Simulation summary

GaP [F-43m], 30° Shockley partial, Burgers vector 1/6⟨112⟩, line along ⟨110⟩, glide plane (111), core structure: glide set, with its core atoms paired along the line, dipole array with cores 19 Å apart by HSE06 on r2SCAN geometries (remark: this method missed its lab check) => highest occupied level relative to the bulk VBM, over both cores (bulk band gap 2.23 eV) 0.36 eV, lowest unoccupied level relative to the bulk VBM (over both cores, bulk band gap 2.23 eV) 1.96 eV